Computed values

[harmonic transition-state theory on r²SCAN+rVV10//rev-vdW-DF2] reaction IrCp(CO)2* + H* → Ir(CO)2* + CpH* on Ir(211) precovered with 5.5 H per nm², supercell area of 1.82 nm² (remark: the same calculation in rev-vdW-DF2 missed its lab check on clean surfaces' barriers; an adsorbate's ring lies on the surface, and has nearly left its metal; the barrier may be too low, as DFT didn't follow the whole path; only an estimate, as no saddle converged; may be too fast, as any rise to the separated fragments isn't counted): log10 of the forward rate constant in site⁻¹ s⁻¹ at 200 °C and unit coverages = 1.8, log10 of the forward rate constant in site⁻¹ s⁻¹ at 300 °C and unit coverages = 3.9, log10 of the forward rate constant in site⁻¹ s⁻¹ at 400 °C and unit coverages = 5.4
[rev-vdW-DF2] bilayer of GaSe-type In2SSe (S-In-In-Se from the bottom) on GaSe-type In2SSe (Se-In-In-S from the bottom) midway between AbbA BccB and AbbA CaaC stacking, stacking notation starts at the bottom, capitals mark anions (remark: not checked against measurements; sensitive to the choice of valence shells): sliding energy measured from the AbbA BccB registry = 22.95 meV per unit cell, interlayer separation measured between the facing planes of atoms = 3.046 Å
[DFT-HSE06] O-deficient site (V_O) with 2 H added, close to the monoclinic HfO2(001)/a-SiO2 interface, at a depth of 6.2 Å in amorphous SiO2 from interface 1 (remark: one site in one model; a metastable level; the passivant doesn't stay bonded at the defect; includes a wider rearrangement of the stack; an unsure charge correction; its depth differs with its charge; this method missed its lab check): ε(+4/+2) − E_VBM (monoclinic HfO2) = 3.99 eV
[rev-vdW-DF2] pristine Re(0001), ordered monolayer of the carboxylic acid C19H38O2 (R-COOH → RCOO* + ½ H2, R = octadecyl), surface density 3.81 molecules per nm², 1 in each cell: number of gauche torsions along the tails, N_g = 0 per cell, average number of molecule–surface bonds = 2 per molecule, average O–Re bond length (molecule–surface) = 2.14 Å
[DD-PBE0 on HSE06 geometries] monoclinic hafnia [P2_1/c], Zr_Hf-Sc_Hf associate, charge 0, spin 1/2, about C1 symmetry, nucleus: Hf with 7 O at 2.04 to 2.23 Å, 2.23 Å from the atom with the most spin (remark: the isotropic part lacks core polarization): isotropic component of the ¹⁷⁷Hf hyperfine tensor = -13.9 MHz, ¹⁷⁷Hf dipolar HFC A_dip (A∥ = A_iso + 2A_dip) = -0.65 MHz
[transition-state theory on r²SCAN+rVV10] alpha-cristobalite SiO2 (101) surface, single silanol coverage 4.9 /nm², reaction O-Hf(C5H5)2Me* + H2O → O-Hf(C5H5)2(OH)* + CH4 (co-reactant's ligand exchange; following O-H* + HfCp2Me2 → O-Hf(C5H5)2Me* + CH4; the grafted Hf is bonded to one O of the surface), 1.63 nm² supercell (remark: this method missed its lab check on barriers; the saddle may be that of another motion): log10 of the reaction rate per free site in s⁻¹ from the gas at 1 Torr and 100 °C = -3.2, log10 of the reaction rate per free site in s⁻¹ from the gas at 1 Torr and 200 °C = -2.1, log10 of the reaction rate per free site in s⁻¹ from the gas at 1 Torr and 300 °C = -1.4, log10 of the reaction rate per free site in s⁻¹ from the gas at 1 Torr and 400 °C = -0.9, log10[k(100 °C)/s⁻¹], starting from the adsorbed state = -0.4, log10[k(200 °C)/s⁻¹], starting from the adsorbed state = 2.4
[DFT-HSE06] F on O's site in amorphous In-Ga-Zn oxide (In:Ga:Zn = 1:3:2) (remark: a learned potential made the glass; not checked against measurements): standard deviation over sites of the Fermi level, counted upwards from the conduction band minimum, at which the ion takes two electrons and parts into a neutral O vacancy and a distant ion (charge +1) = 0.19 eV
[RPBE ΔSCF on r²SCAN+rVV10 geometries] bare (010) surface of NiSi (space group Pnma, b < a and b < c), F atom (in F4Ta; bonded to Ta; one of 3 alike) of reacted TaF5 (split into F4Ta (on Si) and F (on Si)), surface coverage 0.89 nm⁻² (remark: its lab check passed, but had no case like this; the thin slab distorts; the surface is metastable, as it has a lower form; other products may be lower): F 1s binding energy (referenced to the Fermi level, calibrated to one measured line) = 685.09 eV
[DFT-r2SCAN] an N vacancy near the interface of SiO2 on Si3N4 (model 2), 2.2 Å into the amorphous Si3N4 from interface 2, at a site bonded to 3 Si, Fermi level at the VBM of amorphous Si3N4, against N2 molecules (remark: one site in one model; not checked against measurements): formation energy of the +1 charge state = 1.47 eV, formation energy of the 0 charge state = 3.81 eV, formation energy of the -1 charge state = 5.85 eV, formation energy of the -2 charge state = 9.62 eV
[LAK on r²SCAN geometries] non-crystalline Ga-Zn oxide of metal composition Ga:Zn = 2:1, O atom (bonded to 2 Ga and 1 Zn; 3.43 Å from the defect) at an O vacancy holding two H (charge +2; as one H on metal and a hydroxyl; the missing O was bonded to 2 Ga and 1 Zn; nearest metals Zn at 1.7 Å, Ga at 1.8 Å, Ga at 3.1 Å, Ga at 3.3 Å and Ga at 3.3 Å) (remark: such values missed their lab check; a learned potential made the glass; includes a lasting rearrangement of the glass): electric quadrupole coupling constant C_Q of the O-17 nucleus = 4.58 MHz
[r²SCAN with half a core hole] non-crystalline Ga-Zn oxide of metal composition Ga:Zn = 1:5, O atom (neighbours Zn at 1.88 Å (which has 4 O), Zn at 1.90 Å (4 O), Ga at 1.98 Å (5 O)), non-defective cell, melt-quench realization 6, spectrum broadened by 1 eV, photon energies calibrated using the experimental ZnO peak (remark: such values missed their lab check; a learned potential made the glass): O K-edge absorption onset at a cross section of 0.25 Mb = 531.48 eV, E_centroid (O K-edge XAS, 528–548 eV) = 538.86 eV, O K-edge NEXAFS peak position (1st of 4) = 533.8 eV, E_peak (O K-edge XAS, 2nd of 4 peaks) = 539.0 eV, O K-edge absorption peak energy (3rd of 4 peaks) = 544.4 eV, O K-edge XAS peak position (4th of 4 peaks) = 547.1 eV
[ωB97M-V/SMD//B3LYP-D4] aqueous F⁻-assisted H2O2 oxidation of the Si-H bond of SiH(GeH3)2-H, a cluster model for SiGe, microsolvated by 3 additional waters, 1 M etchant with its components preassociated, oxidation via a stepwise route (remark: this method missed its lab check): free energy of the pre-reaction complex with respect to the isolated reactants at 25 °C = 21.5 kJ/mol, relative Gibbs free energy of TS1 (Si-O bond forming and 2 H transfers, 25 °C, separated reactants set to zero) = 80.4 kJ/mol, free energy ΔG of the reaction intermediate referenced to infinitely separated reactants (adduct, 25 °C) = 72.0 kJ/mol, Gibbs free energy of TS2 (H–O formation, Si–H and O–O cleavage, H transfer) relative to the separated reactants at 25 °C = 132.0 kJ/mol, relative Gibbs energy of the post-reaction complex (25 °C, separated reactants as zero) = -389.8 kJ/mol
[rev-vdW-DF2] solid Gd(hmds)(C5Me5)2, molecular crystal, space group P-3, Z = 6 in the primitive cell, hypothetical structure based on the La analogue: ⟨Gd–N⟩ = 2.285 Å, ⟨Gd–C⟩ = 2.728 Å, shortest C···H contact between neighbouring molecules = 2.58 Å, intermolecular d_min(H···H) = 2.12 Å, intermolecular d_min(C···C) = 3.45 Å
[DFT-r2SCAN] monoclinic (P21/c) ZrO2 with Sr on 3.12% of the cation sites and W on 3.12% of the cation sites, stress-free, one quasi-random Zr30SrWO64 cell (remark: not checked against measurements): energy above the polar orthorhombic phase (Pca2_1) = -39.6 meV per formula unit
[DFT-r2SCAN] non-crystalline In-Zn oxide of metal composition In:Zn = 5:1, O atom (bonded to 3 In and 1 Zn; 3.85 Å from the defect) at an O vacancy holding one H (charge +1; as H on metal; the missing O was bonded to 3 In; nearest metals In at 1.9 Å, In at 2.0 Å, In at 2.1 Å, Zn at 3.5 Å and In at 3.5 Å) (remark: such values missed their lab check; a learned potential made the glass): electric quadrupole coupling constant C_Q of the O-17 nucleus = -2.27 MHz, asymmetry parameter η of the electric field gradient tensor = 0.64
[DFT-HSE06] alpha-aluminum oxide, Ag_i, spin magnetic moments of 2 and 1 μB in charge states +3 and +2, respectively (remark: the same atoms are lower as another defect): (3+/2+) triple donor level above the valence band = 1.03 eV, (3+/2+) triple donor level below the conduction band = 7.08 eV
[DFT-r2SCAN] amorphous Ga2O3, Ga atom (bonded to 4 O; 3.97 Å from the defect) at interstitial H (charge -1; as a hydroxyl; nearest metals Ga at 2.4 Å, Ga at 2.6 Å, Ga at 3.0 Å, Ga at 3.4 Å and Ga at 3.4 Å) (remark: such values missed their lab check; a learned potential made the glass; metals trap two of the electrons; includes a lasting rearrangement of the glass): ⁷¹Ga NMR quadrupolar coupling parameter C_Q = -9.4 MHz, asymmetry parameter η of the electric field gradient tensor = 0.84
[DFT-r2SCAN] non-crystalline In-Zn oxide of metal composition In:Zn = 1:1, In atom (bonded to 6 O; 3.43 Å from the defect) at interstitial H (charge +1; as a hydroxyl; nearest metals Zn at 2.5 Å, In at 2.6 Å, In at 2.6 Å, In at 2.7 Å and In at 3.1 Å) (remark: such values missed their lab check, which had only other elements; a learned potential made the glass; includes a lasting rearrangement of the glass): nuclear quadrupole interaction constant C_Q(¹¹⁵In) = 175 MHz, asymmetry parameter η of the electric field gradient tensor = 0.84
[DFT-r2SCAN] bare Cu(111), one impact of a neutral 50 eV Ar atom, incident along the normal, on a line that passes 1.39 Å from Cu at the top and 1.43 Å from Cu at the top, slab at 0 K, at the moment of the greatest force on the projectile (remark: not checked against measurements; one trajectory, not a mean): potential energy U, with U = 0 for the slab at rest and the projectile infinitely far away = 21.78 eV
[rev-vdW-DF2] Al(CH3)2Cl on Al/Ni-terminated NiAl(110) in the presence of preadsorbed PF3 (3.2 × 10¹⁴ cm⁻²), supercell area of 0.94 nm² (remark: it may split as it lands): shortest interfacial Al–Ni bond, adsorbate Al to surface Ni = 2.55 Å, shortest interfacial Cl–Al bond, adsorbate Cl to surface Al = 2.41 Å, maximum Al–C bond distance in the adsorbate = 1.97 Å, intra-adsorbate Al–Cl bond length = 2.39 Å
[ωB97M-V without VV10//ωB97X-D3(BJ)] gaseous MnEt(CO)4, name: tetracarbonyl(ethyl)manganese (remark: not checked against measurements): mean static electronic polarizability volume α′ = 16.9 Å³
[r²SCAN ΔSCF on HSE06 geometries] pseudomorphic Al0.25Ga0.75N/GaN(0001), Ga atom (bonded to 3 N at 1.94 Å; 2.0 Å from the defect's centre; 6.1 Å into the Al0.25Ga0.75N from the interface at the N face (000-1) of GaN) at an N vacancy (charge +1; 6.1 Å into the Al0.25Ga0.75N from the interface at the Ga face (0001) of GaN) in a stack (remark: atoms' shifts narrowly missed their lab check; one small model of the interface; the alloy is an ordered stand-in; includes this model's interface dipole): Ga 2p XPS chemical shift relative to the average binding energy inside defect-free GaN = 0.59 eV
[LC-ωPBE-D3(BJ)/SMD//B3LYP-D4] the aqueous cleavage of the Si-Si bond of Si(SiH3)2F-SiH3 (a cluster model of silicon) by F⁻ with NH4⁺, 3 further explicit waters, etchant at 1 mol/L, its parts already together, associative path (remark: this method missed its lab check): free energy of the pre-reaction complex with respect to the isolated reactants at 25 °C = 6.4 kJ/mol, activation free energy from the separated reactants to the first transition state (Si–F bond formation) at 25 °C = 52.5 kJ/mol, Gibbs free energy of the first intermediate (adduct) relative to the separated reactants at 25 °C = 8.0 kJ/mol, relative Gibbs energy ΔG of INT2 (bond cleaved, incoming group bound to the central atom, 25 °C, separated reactants as zero) = 92.8 kJ/mol, relative Gibbs energy of TS3 at 25 °C (Si-O bond formation and H transfer, separated reactants = 0) = 94.9 kJ/mol, relative Gibbs energy of the post-reaction complex (25 °C, separated reactants as zero) = -69.4 kJ/mol
[RPBE//r²SCAN+rVV10] Si(100)-(2×1), with one H on each dimer atom, reaction Si-H* + La(iPrCp)3 → Si-La(iPrCp)2* + iPrCpH (ligand exchange on a hydrogen-ended surface), 1.18 nm² cell (remark: not checked against measurements): pre-reaction adsorption energy (negative = energetically favorable) = 0.46 eV, net energy change from isolated reactants to isolated products = 1.00 eV, E(separated products) − E(separated reactants) at the best site found = 1.35 eV, ΔE (separated reactants → adsorbed products, before desorption) = 2.07 eV, energy of desorption of the volatile reaction product = -1.06 eV